## rubidium cerium plutonium selenide (Rb4Ce3PuSe8) (space group #166)
r2SCAN+rVV10 results
electron effective mass: 15.00 m_e

## sodium zinc rhodium fluoride (NaZnRhF6) (space group #163)
r²SCAN results
electron effective mass: 24.00 m_e

## C17H14ClNO5 (space group #2)
r2SCAN+rVV10 results
electron effective mass: 42.00 m_e

## thallium lead bismuth sulfide (TlPbBiS3) (space group #11)
r2SCAN+rVV10 results
electron effective mass: 0.22 m_e

## La2NCl3 (space group #72)
r²SCAN results
electron effective mass: 1.70 m_e

## α-Mg2P2O7 (space group P21/c)
r²SCAN results
electron effective mass: 0.49 m_e

## rubidium bismuth uranium sulfide (Rb2Bi2US6) (space group #12)
r2SCAN+rVV10 results
electron effective mass: 22.00 m_e

## TeOF2 (space group P21)
r²SCAN results
electron effective mass: 2.10 m_e

## C6H6CrN4S2 (space group #19)
r2SCAN+rVV10 results
electron effective mass: 1.90 m_e

## calcium gallium phosphide (Ca3GaP3) (space group #64)
r²SCAN results
electron effective mass: 0.54 m_e

## ordered Mg0.5Zn0.5Se0.5S0.5 (space group #156)
r²SCAN results
electron effective mass: 0.19 m_e

## lithium indium oxide (LiIn5O8) (space group #216)
r²SCAN results
electron effective mass: 0.23 m_e

## Pr4O4Se3 (space group #38)
r²SCAN results
electron effective mass: 0.27 m_e

## InSbSe (space group #8)
r2SCAN+rVV10 results
electron effective mass: 0.20 m_e

## calcium gallium oxide (CaGa4O7) (space group #31)
r²SCAN results
electron effective mass: 0.38 m_e

## Ba3CaNp2O9 (space group C2/m)
r²SCAN results
electron effective mass: 13.00 m_e